Computed values

We ran r²SCAN on Al on Si's site next to Sb on Si's site in diamond cubic Si [Fd-3m] and found that its lowest energy found relative to the nearest pair (charge 0, 3.85 Å apart) is 0.33 eV, its lowest energy found relative to the nearest pair (charge 0, 4.52 Å apart) is 0.35 eV and its lowest energy found relative to the nearest pair (charge 0, 5.45 Å apart) is 0.40 eV.
We ran r²SCAN on N on S's site next to a vacancy of S in 2H-WS2 [P63/mmc] and found that its lowest energy found relative to the nearest pair (charge -1, 4.44 Å apart) is 0.06 eV and its lowest energy found relative to the nearest pair (charge -1, 4.74 Å apart) is 0.09 eV.